{"compound": "Al at a Σ = 13 (431)[-111] symmetric tilt GB in body-centred cubic Mo", "system": "1 solute atom per 1.01 nm²", "method": "r²SCAN", "remark": "this method missed its lab check", "segregation energy at the preferred site with respect to the substitutional position in bulk Mo (negative = exothermic) [eV]": -0.15}